According to optB88-vdW//rev-vdW-DF2, Rh(C2H4)2(acac) adsorbed on Rh(211) precovered with 4.5 Si per nm² (1.78 nm² cell, acac: acetylacetonate) (remark: the same calculation in rev-vdW-DF2 missed its lab check on clean surfaces) has a ΔE_ads (negative for stable adsorption) of -2.90 eV.